Computed values

r²SCAN gives Ga<sub>3</sub>CuIn<sub>2</sub>O<sub>6</sub> [C2/m, No. 12] (+3% biaxial strain in the (001) plane, other dimensions held) an average distance from each atom to its closest neighbor of 2.031 Å, a shortest bond length from O to its first coordination sphere of 1.972 Å and a longest O bond length in the first coordination shell of 2.255 Å.